Calculated properties

V15Ru (Pm-3m), Fe_{V} center (site 4 of 4), substituted fraction x = 1/30
functional: OFR2
density of electronic states g(E) within roughly 0.4 eV on either side of the Fermi level: 1.366 states/eV per atom

Sr2RhCoSi2 (P-4m2), Pb substituting for Si, 25% Pb
functional: r²SCAN
density of electronic states g(E) within roughly 0.4 eV on either side of the Fermi level: 0.555 states/eV per atom

La5Ag2Zn (I4/mcm)
functional: MS1
density of electronic states g(E) within roughly 0.4 eV on either side of the Fermi level: 1.089 states/eV per atom

tantalum digermanide (TaGe2) (P3_212), Zn_{Ge} center, substituted fraction x = 1/18
functional: PBEsol
remark: doubtful: the average over energy may be far from the value at the Fermi level itself, and can even change the other way
density of electronic states g(E) within roughly 0.4 eV on either side of the Fermi level: 0.304 states/eV per atom

Sc4RuCu2Zn (R-3m), Cu_{Ru}^{0} center, 32-atom simulation cell
functional: HISS
density of electronic states g(E) within roughly 0.4 eV on either side of the Fermi level: 0.481 states/eV per atom

V3Pd2 (I4/mmm)
functional: revTPSS
density of electronic states g(E) within roughly 0.4 eV on either side of the Fermi level: 0.897 states/eV per atom

epsilon-FeSi-type nickel monosilicide
functional: LDA (VWN)
density of electronic states g(E) within roughly 0.4 eV on either side of the Fermi level: 0.351 states/eV per atom

Ni2PdSi4 (Cm)
functional: LDA (VWN)
density of electronic states g(E) within roughly 0.4 eV on either side of the Fermi level: 0.347 states/eV per atom

Hf2Zr6AsP7 (P4/mmm), far pair
functional: SCAN+rVV10
density of electronic states g(E) within roughly 0.4 eV on either side of the Fermi level: 0.428 states/eV per atom

Co2HfSi2 (I4/mmm), Mg_{Co} center, substituted fraction x = 1/10
functional: HSE06
density of electronic states g(E) within roughly 0.4 eV on either side of the Fermi level: 0.310 states/eV per atom

Ag2Zn5Al (I4/mmm)
functional: HSE06
density of electronic states g(E) within roughly 0.4 eV on either side of the Fermi level: 0.256 states/eV per atom

platinum trifluoride (PtF3) (P321)
functional: optB86b-vdW
density of electronic states g(E) within roughly 0.4 eV on either side of the Fermi level: 0.418 states/eV per atom